First-principles data

compound  space group  system  theory  remark  result
aqueous-phase rupture of the Si–N linkage in Si(CH₃)₃-NHSiH₃, a cluster mimicking SiCN, by OH⁻ in the presence of N(CH₃)₄⁺  -  3 further explicit waters, etchant at 1 mol/L, its parts already together, associative path  ωB97M-V/C-PCM//B3LYP-D4  this method missed its lab check; the change with temperature is unreliable; ωB97M-V's Si-N barriers are far below those from measured etch rates  log10(k_Eyring/s⁻¹) per bond at 80 °C with 1 mol/L pre-associated etchant -1.8
hydroxylated wurtzite ZnO(0001), with 5.6 bridging OH per nm²  -  surface O atom (bonded to H and 2 Zn; accepting an H bond from O; 0.2 Å above the adsorbate-free surface's top heavy atom) beside the adsorbed product of the step O-InEt2* + H2O → O-InEt(OH)* + C2H6 (earlier: InEt3 binds at O-H and loses Et as C2H6), coverage 0.92 per nm²  r2SCAN ΔSCF on r2SCAN+rVV10 geometries  its lab check passed, but had no case like this; the slab has an unscreened polarization field; the product may have lower forms  final-state component of the O 1s CLS (referenced to the substrate line) 1.02 eV
interstitial O near the interface of SiO2 on Si(111)  -  0.7 Å into the Si from interface 2, bonded to 2 Si at charge 0, bonded to 2 Si at charge -2, Fermi level at the VBM of Si, against O2 molecules  HISS  one site in one model; the defect moves or rebonds away from this site; not checked against measurements  defect formation energy in charge state 0 -3.48 eV
ordered Mg₀.₂₅Zn₀.₇₅Se  P-43m  Bi replacing Zn (Bi(Zn)), an ordered alloy, with the pure elements as reservoirs  rev-vdW-DF2 with HSE06 band edges  not converged with the cell's size; not checked against measurements  formation energy for E_F in the middle of the band gap 1.86 eV; equilibrium charge state for a mid-gap Fermi level 1 e
Ir(PF₃)* dissociation to Ir* + PF₃* on the Si-terminated (011) surface of IrSi, axes ordered b < a < c, with a precoverage of 16.5 Si per nm²  -  1.57 nm² cell  harmonic transition-state theory on rev-vdW-DF2  this method missed its lab check on clean surfaces' barriers; the surface itself rearranges; only an estimate, as no saddle converged  base-10 logarithm of the per-site reverse rate constant in s⁻¹ at 300 °C and unit coverages 8.9
a free-standing (-111) film of 6 cation layers cut from monoclinic (P21/c) ZrO2  -  with 2 H2O taken up on each face, doped with 1 Ge for Zr per 44 Å² cell, dopants in the second cation layer  r2SCAN on r2SCAN+rVV10 geometries  not checked against measurements; sensitive to the arrangement of H  doping-induced change in the vacuum level difference (dopant-side surface minus opposite surface) 0.01 eV
non-crystalline In-Ga oxide of metal composition In:Ga = 1:1  -  In atom (bonded to 5 O at 2.11 to 2.21 Å), defect-free, quenched sample 8  LAK on r2SCAN geometries  such values missed their lab check, which had only other elements; a learned potential made the glass  C_Q (e²qQ/h) of ¹¹⁵In 117 MHz
the reaction Cu(hfac)(cod)(g) + 7/6 [AlH(CH3)2]3(g) → CuAl2(s) + Al(hfac)(CH3)2(g) + 1/2 Al(CH3)3(g) + cod(g) + 7/2 CH4(g)  -  cod: 1,5-cyclooctadiene, hfac: hexafluoroacetylacetonate  r2SCAN+rVV10//rev-vdW-DF2  this method missed its lab check, putting depositions too far uphill  reaction energy without zero-point or thermal corrections -3.40 eV; Gibbs free energy change at 200 °C for gaseous reactants and products each at 1 bar -5.46 eV; Gibbs free energy change at 300 °C for gaseous reactants and products each at 1 bar -5.91 eV; Gibbs free energy change at 400 °C for gaseous reactants and products each at 1 bar -6.35 eV
ordered In₀.₂₅Al₀.₇₅As  P-43m  Nb replacing In (Nb(In)), an ordered alloy  DD-RSH-CAM  less sure for a partly filled d or f shell; a charge may not be stable  transition level ε(2+/+) measured from the VBM 0.12 eV; transition level ε(2+/+) measured down from the CBM 2.14 eV; transition level ε(0/-) measured from the VBM 2.15 eV; transition level ε(0/-) measured down from the CBM 0.11 eV
amorphous In-Ga-Zn oxide (In:Ga:Zn = 1:3:2)  -  In atom (bonded to 6 O; 3.89 Å from the defect) at an O vacancy holding one H (charge -1; as H on metal; the missing O was bonded to 2 Ga and 2 Zn; nearest metals Ga at 1.8 Å, Zn at 2.2 Å, Ga at 2.4 Å, Zn at 3.3 Å and Ga at 3.6 Å)  HSE06 on r2SCAN geometries  such values missed their lab check, which had only other elements; a learned potential made the glass; metals trap two of the electrons, and in HSE06 such forms are almost never as stable as charge +1  C_Q (e²qQ/h) of ¹¹⁵In 235 MHz
Ge,Ti-codoped polar orthorhombic ZrO₂ (Pca2₁) with 6.25% Ge and 6.25% Ti on the cation sites  -  stress-free, one quasi-random Zr28Ge2Ti2O64 cell  LDA  linear only in small fields  one third of the trace of the static dielectric tensor at fixed strain 29.7; long-axis (a) static dielectric constant, strain-clamped 21.8; low-frequency dielectric constant along [010], clamped cell 32.3; static relative permittivity ε_r along the polar c-axis at constant strain 35.1
non-crystalline Ga-Zn oxide of metal composition Ga:Zn = 2:1  -  Ga atom (bonded to 4 O; 3.81 Å from the defect) at an O vacancy (charge +2; the missing O was bonded to 2 Ga and 1 Zn; nearest metals Ga at 2.0 Å, Ga at 2.4 Å, Zn at 2.9 Å, Ga at 3.0 Å and Zn at 3.7 Å)  LAK on r2SCAN geometries  such values missed their lab check; a learned potential made the glass; includes a lasting rearrangement of the glass  quadrupole interaction constant C_Q of the ⁷¹Ga nucleus 22.5 MHz
amorphous phase of In-Ga-Zn-O with 1:3:6 cation stoichiometry  -  Zn atom (bonded to 4 O; 3.44 Å from the defect) at interstitial H (charge -1; as H on metal; nearest metals Zn at 1.7 Å, Zn at 1.9 Å, Zn at 2.0 Å, Zn at 3.1 Å and Zn at 3.4 Å)  r2SCAN  not checked against measurements; a learned potential made the glass; usually not the lowest form at this charge; includes a lasting rearrangement of the glass; without the cell's charged background, about 0.2 eV higher per unit of positive charge; with the core hole its sign may differ  initial-state Zn 1s core-level binding energy shift relative to the Zn average in the defect-free film -0.30 eV; initial-state ΔBE(Zn 1s) vs. the same atom without the defect -0.17 eV
bixbyite diindium trioxide  -  N–Al defect pair (N(O)–Al(In)), charge +2, spin 1/2, on the In site with 6 O at a mean 2.19 Å, about C1 symmetry, nucleus: In with 5 O at 2.10 to 2.17 Å, 3.04 Å from the atom with the most spin  PBEsol on HSE06 geometries  -  indium-115 quadrupole coupling constant eQV_zz/h 312 MHz; Voronoi spin population of the atom 0.014 electrons
vacant Ge site near the boundary between Al₂O₃ and a Ge(001) substrate  -  0.6 Å into the Ge from interface 1, the upper (001) face of Ge against Al2O3, at a site bonded to 2 Ge + 2 O  HISS  one site in one model; includes a wider rearrangement of the stack; the carrier is trapped on other atoms nearby; its rebonding leaves an atom further out short of a bond; not converged with the cell's size; the same calculation in HSE06 missed its lab check  effective U for charge state -1 0.62 eV
the reaction Ru(acac)3* + H* → Ru(acac)2* + Hacac* on Al-terminated RuAl(100) precovered with 11.2 H per nm²  -  1.61 nm² cell, Hacac: acetylacetone (enol), acac: acetylacetonate  r2SCAN+rVV10//rev-vdW-DF2  the same calculation in rev-vdW-DF2 missed its lab check on clean surfaces' barriers; the barrier may be far too high, as the path may not begin at the reactant's lowest pose; a lower path, on which other bonds change too, may exist; only an estimate, as no saddle converged  activation energy relative to the separately adsorbed reactants 2.49 eV
glassy As₂Se₃  -  reaction Se-Se + HCl → Se-Cl + H-Se of one molecule with one Se-Se bond, at one 2.33 Å bond picked as typical, with the attacked Se bonded to 1 Se and 1 As, and the leaving Se to 1 Se and 1 As at an angle of 108° to the bond, in the product  r2SCAN+rVV10  a learned potential made the glass  d(Se_attacked–Se_leaving) 3.32 Å; distance of the molecule's chlorine atom from the attacked selenium atom 2.25 Å; interatomic distance between the reacting molecule's Cl and the migrating H 2.95 Å; distance between the leaving Se and the transferred H 1.49 Å
loss of one I atom from adsorbed MoI₄ to the Mo(110) surface, leaving MoI₃* and I*, at a CH₃ precoverage of 7.1 per nm²  -  1.12 nm² cell  harmonic transition-state theory on r2SCAN+rVV10//rev-vdW-DF2  the same calculation in rev-vdW-DF2 missed its lab check on clean surfaces' barriers; the layer rearranges into a higher form than its reference, and a lower one may exist; an adsorbed state may be short-lived; may be too fast, as any rise to the separated fragments isn't counted  decadic logarithm of the forward rate coefficient in s⁻¹ at 200 °C 7.9; decadic logarithm of the forward rate coefficient in s⁻¹ at 300 °C 8.7; decadic logarithm of the forward rate coefficient in s⁻¹ at 400 °C 9.3
bare a-InGaZnO₄ (amorphous InGaZnO₄) surface  -  band of the Al-C stretch of CH3 bonded to Al (one mode per cell) at the reacting site before the step AlMe2* → AlMe* + Me* (earlier: AlMe3 monomer dissociates at its bond to Me), 1.2 nm² cell  r2SCAN+rVV10  not checked against measurements; one small patch, and a learned potential made the glass  IR band intensity per simulation cell (electric field along the surface normal) 3.8 km/mol
Cl-covered Si(001)-2×1  -  band of the symmetric Si-Cl stretch of Cl bonded to Si (mixed with the Si-Si stretch of Si bonded to three Cl and Si; motion of the slab's own bonds; one mode per cell) at the reacting site after the step SiCl2(g) + Cl* → SiCl3* (at a surface Si atom), 2.4 nm² cell  r2SCAN+rVV10  the product may have lower forms; less sure, as it couples to atoms that were held  harmonic normal-mode frequency 397 1/cm
HfZrO4  Pc  S on O's site, on the O site with 2 Hf + 1 Zr neighbours at a mean 2.11 Å, net spin 1 μB at charge +3 and 0 μB at charge +2, in a metastable form at charge +2  r2SCAN  one charge is never the lowest (negative U); such values missed their lab check  ħΩ (charge +3, +3/+2 configuration coordinate) 29 meV; relaxation energy in charge state +2, from the equilibrium geometry of charge state +3 1.47 eV; HR factor, q = +2, starting at the q = +3 geometry 41; ħΩ (charge +2, +3/+2 configuration coordinate) 32 meV; PL FWHM (0 K, electron capture, initial charge +3) 0.62 eV
adsorbate-free Ir (111) facet  -  C atom (bonded to 3 H and N; one of 6 alike) of intact adsorbed HfCp(NMe2)3, coverage 0.98 per nm²  r2SCAN on r2SCAN+rVV10 geometries  partly dissociated, with a bond stretched by over 18%  ground-state partial charge on C from Bader analysis 0.33 e; spread of the C 1s initial-state shifts across like atoms (highest minus lowest) 0.34 eV
gaseous TaF5(OMe2)  -  name: (dimethyl ether)pentafluorotantalum  binary-encounter-Bethe (BEB) theory on G0W0 levels//ωB97X-D3(BJ)  not checked against measurements  electron-impact ionisation rate coefficient for Maxwellian electrons at kT = 2 eV 6.6e-17 m³/s; electron-impact ionisation rate coefficient for Maxwellian electrons at kT = 3 eV 1e-15 m³/s; electron-impact ionisation rate coefficient for Maxwellian electrons at kT = 5 eV 1.1e-14 m³/s; electron-impact ionisation rate coefficient for Maxwellian electrons at kT = 10 eV 7.8e-14 m³/s
gaseous RuH(hfac)(CO)2  -  name: dicarbonyl(hexafluoroacetylacetonato)hydridoruthenium  ωB97M-V without VV10//ωB97X-D3(BJ)  not checked against measurements  mean static electronic polarizability volume α′ 20.9 Å^3